Computed values

1. β-Si3N4(0001) with 6.0 NH2/nm² and 6.0 NH/nm², band of the C-H stretch of CH3 bonded to N (the highest in wavenumber of 3 such; 3 modes per cell) at the reacting site after the step N-H* + Hf(NMe2)4 → N-Hf(NMe2)3* + HNMe2, in-plane cell area of 1.5 nm²: rev-vdW-DF2 (remark: not checked against measurements; the product may have lower forms) infrared intensity (per cell, field normal to the surface) 14 km/mol